Calculated properties

When Al2RhCo in P4/mmm is calculated with r²SCAN, the d ln μ/d ln V of the magnetic moment μ is 3.00 and the bulk modulus is 198 GPa.